{"compound": "film of chalcopyrite CuAlTe2(110) on tetragonal CuGaTe2(110)", "method": "r²SCAN+rVV10", "valence band discontinuity ΔE_v (positive if higher in the film) [eV]": -0.22}
{"compound": "Cc Ga2S3(010) on Fd-3m Si(100)", "method": "r²SCAN+rVV10 with HSE06 band edges", "valence band discontinuity ΔE_v (positive if higher in the film) [eV]": -0.62, "conduction band discontinuity ΔE_c (positive if higher in the film) [eV]": 1.24}